formula, space group, method, remark, result
Ni7Pd3, C2/m, r2SCAN, -, 3d orbital population per Ni atom (occupied states) 8.8; occupied Ni 3d band center relative to the Fermi level -2.16 eV; 4d orbital population per Pd atom (occupied states) 9.3; occupied Pd 4d band center relative to the Fermi level -3.63 eV
trigonal Ba3Fe2O9Ti, "P-3m1, No. 164", r²SCAN+U, -, 2p orbital population per O atom (occupied states) 5.1; occupied O 2p band center relative to the Fermi level -2.00 eV
Na2HAsO4, P21, r²SCAN shifted to the HSE06 gap, -, long-wavelength refractive index 1.58; ion-clamped dielectric constant 2.49; index of refraction at 589 nm 1.59; Δn(λ → ∞) 0.073; birefringence Δn at 589 nm 0.075; Abbe's number 54
tetragonal Hf2MnPt, "P4/mmm, No. 123", r2SCAN, -, modulus of rigidity (G) 72.9 GPa; elastic modulus (E) 194 GPa; Poisson's ratio σ 0.33; density ρ 15 g/cm3; bulk modulus B 187 GPa; universal anisotropic index 0.08
tetragonal Ir3RuY4, "P4/mmm, No. 123", r2SCAN, -, "bare plasma frequency ωpl 4.57 eV; rms electron group velocity at EF 6.57 ×10⁵ m/s; ρλ 17.1 ×10⁻¹⁶ Ω m²; ħω_p,min 4.50 eV; maximum plasma frequency 4.72 eV; resistivity scaling figure of merit ρλ for the best axis 16.3 ×10⁻¹⁶ Ω m²"
cubic CrGaMnRh, "F-43m, No. 216", r2SCAN, -, imaginary part of the interband dielectric function at 3 eV 17; imaginary part of the interband dielectric function at 5 eV 8.7
Ca3Cu2Si4, C2/m, r2SCAN, -, "real permittivity ε′ at 633 nm 6.1; optical dielectric constant (imaginary part, 633 nm) 12"
tetragonal Co2CuF6, "P42/mnm, No. 136", r²SCAN+U, elastically unstable, single-crystal elastic constant C11 129 GPa; single-crystal elastic constant C12 109 GPa; single-crystal elastic constant C13 97.0 GPa; single-crystal elastic constant C33 198 GPa; single-crystal elastic constant C44 -13.1 GPa; single-crystal elastic constant C66 94.7 GPa